NpPd2Ge2 (P21/m, No. 11) by r²SCAN => E_f -0.70 eV per atom
BaAl(BO3)(CO3) (R3c) by PBE => E_f -2.45 eV per atom
LiZr5Ga3 (R-3c) by r²SCAN => E_f -0.45 eV per atom
Ba2MnS3 (Pnma) by r2SCAN+rVV10 => E_f -2.05 eV per atom
Pa2GeAs2 (P4/nmm, No. 129) by r²SCAN => E_f -0.97 eV per atom
sodium cobalt oxide (Pna21, No. 33) by r2SCAN+rVV10 => E_f -1.45 eV per atom
Ni3B4 (Immm, No. 71) by PBE => E_f -0.06 eV per atom
CsAgTe (P63/mmc) by r2SCAN+rVV10 => E_f -0.77 eV per atom
NaPbFe2O6 (Pc, No. 7) by r²SCAN => E_f -1.38 eV per atom
Rb2LiBiF6 (Fm-3m, No. 225) by r²SCAN => E_f -2.86 eV per atom
ordered Fr3TeBr0.5Cl0.5 (P4mm, No. 99) by r2SCAN+rVV10 => E_f -1.52 eV per atom
SrNiF4 (Cmc21, No. 36) by r2SCAN+U => E_f -3.27 eV per atom
chromium(III) fluoride (P6322, No. 182) by r2SCAN+U => E_f -3.02 eV per atom; vs lab value: CrF3 (hexagonal, R-3c): formation enthalpy -1159 kJ/mol, or -3.0031 eV/atom (298 K)
Mn7Sb8 (P-3m1) by r2SCAN+rVV10 => E_f -0.20 eV per atom
α-Na3Hg by PBE => E_f -0.15 eV per atom; vs lab value: Na3Hg (phase not stated): formation enthalpy -11.1 kcal/mol
VMnNi2Sb2 (I-42d) by r²SCAN => E_f -0.32 eV per atom
CsSnAs (C2/m, No. 12) by r2SCAN+rVV10 => E_f -0.52 eV per atom
potassium telluride (Fm-3m, No. 225) by r2SCANh => E_f -1.25 eV per atom
ScAlCO (P63mc) by r2SCAN+D4 => E_f -1.96 eV per atom
LaNi2B6 (Immm, No. 71) by r²SCAN => E_f -0.36 eV per atom
LiPd2ScTe2 (P-4m2, No. 115) by r²SCAN => E_f -1.00 eV per atom
NaAcSe2 (R-3m, No. 166) by r2SCAN+rVV10 => E_f -2.00 eV per atom
sodium hexafluorotitanate (P-3m1, No. 164) by r²SCAN => E_f -3.43 eV per atom
LiCuFe2O4 (Pm) by r2SCAN+U => E_f -1.54 eV per atom